{"compound": "rhombohedral BiGeTe₃", "space_group": "R3m", "method": "r2SCAN+rVV10", "theoretical density [g/cm3]": 7.16, "decomposition energy (negative if stable) [meV atom⁻¹]": 93, "cohesive energy (E_coh) [eV/atom]": 2.92, "density of states at the Fermi level [per eV per atom]": 0.61}